Formula & Space group & Case & Method & Remark & γ$_{surf}$ [J/m^2] \\
\hline
(110)-oriented Rh$_7$Sn surface & Fm$\bar{3}$m, #225 & - & DFT-r2SCAN & - & 2.20 \\
(110)-oriented Ag$_2$In$_2$GeSe$_6$ surface & Cc, #9 & - & r2SCAN+rVV10 & may be polar & 0.45 \\
(001)-oriented GdSBr surface & Pmmn, #59 & - & r2SCAN+rVV10 & - & 0.11 \\
(0001)-oriented La$_2$Co$_5$Ga$_2$ surface & R$\bar{3}$m, #166 & - & DFT-r2SCAN & - & 1.01 \\
(110)-oriented PtTcP$_8$F$_{24}$ surface & P$\bar{4}$3m, #215 & - & r2SCAN+rVV10 & perhaps lowered by a distortion & 0.08 \\
(10$\bar{1}$2)-oriented Hf$_2$Mo$_3$N$_6$ surface & P6$_3$/mcm, #193 & - & DFT-r2SCAN & - & 1.40 \\
(110)-oriented V$_4$SiSb$_2$ surface & I4/mcm, #140 & - & DFT-PBEsol & - & 1.24 \\
HgSiS3 & Pnma & (011) surface & DFT-r2SCAN & - & 0.23 \\